Calculated properties

r²SCAN run on La2Mg2Rh4B (I4/mmm) (remark: elastically unstable) finished: C11 = 139 GPa, C12 = 69.1 GPa, C13 = 73.3 GPa, C33 = 163 GPa, C44 = -9.1 GPa, C66 = 24.7 GPa